Simulation summary

When rhombohedral PuAl3 (R-3m) is calculated with r2SCAN, the magnitude of the Pu spin magnetic moment with spin-orbit coupling is 4.68 μB.
When CeTh5N6 (C2/m) is calculated with r2SCAN, the magnitude of the Ce spin magnetic moment with spin-orbit coupling is 0.67 μB.
When monoclinic Tl2Hg2UI6 (C2/m) is calculated with r2SCAN+rVV10, the magnitude of the U spin magnetic moment with spin-orbit coupling is 1.98 μB.
We ran r2SCAN+U on triclinic CsSn2MoF8 (P-1) and found that its magnitude of the Mo spin magnetic moment with spin-orbit coupling is 1.76 μB and its total spin magnetization with SOC is 3.00 μB per formula unit.
We ran r2SCAN on Pd6PtAu3 (Pbam) and found that its magnitude of the Pt spin magnetic moment with spin-orbit coupling is 0.20 μB and its total spin magnetization with SOC is 1.18 μB per formula unit.
When monoclinic Tl3Mn2SbSe6 (C2/m) is calculated with r2SCAN+rVV10, the magnitude of the Mn spin magnetic moment with spin-orbit coupling is 4.15 μB and the total spin magnetization with SOC is 8.21 μB per formula unit.
When monoclinic EuSn(PO4)2 (C2/m) is calculated with r2SCAN, the magnitude of the Eu spin magnetic moment with spin-orbit coupling is 6.76 μB and the total spin magnetization with SOC is 6.96 μB per formula unit.
When triclinic InPuCl5 (P1) is calculated with r2SCAN+U, the magnitude of the Pu spin magnetic moment with spin-orbit coupling is 4.55 μB.
When monoclinic NaAc2MnO6 (P21/c) is calculated with r2SCAN+U, the magnitude of the Mn spin magnetic moment with spin-orbit coupling is 2.53 μB, the magnitude of the O spin magnetic moment with spin-orbit coupling is 0.14 μB and the total spin magnetization with SOC is 2.04 μB per formula unit.
We ran r2SCAN+U+rVV10 on rhombohedral RbBiCo2Cl8 (R-3) and found that its magnitude of the Co spin magnetic moment with spin-orbit coupling is 2.55 μB.
We ran r2SCAN on Pb2CuUS5 (Cmc21) and found that its magnitude of the U spin magnetic moment with spin-orbit coupling is 1.11 μB.
We ran r2SCAN+rVV10 on CrSiTe4 (C2/m) and found that its magnitude of the Cr spin magnetic moment with spin-orbit coupling is 2.90 μB.